Formula; Space group; Case; Method; Result
Mg₂Pb₃Se₃S₂; Imm2; -0.75% uniaxial strain parallel to [100]; HSE06; volume per atom 24.8 Å^3/atom
CsNbCl6; F-43m; -; PBEsol; εs 5.4